Calculated properties

bismuth sulphide, 2D form, bilayer, 180° twist, S on top of Bi by DFT (LDA) -> IP 6.3 eV
tungsten(IV) sulfide, 2D form by DFT (LDA) -> IP 5.7 eV
indium(II) selenide, 2D form, bilayer, 180° twist, Se on top of In by rev-vdW-DF2 -> IP 5.9 eV
gallium monosulfide, 2D form by PBE+D3(BJ) -> IP 6.3 eV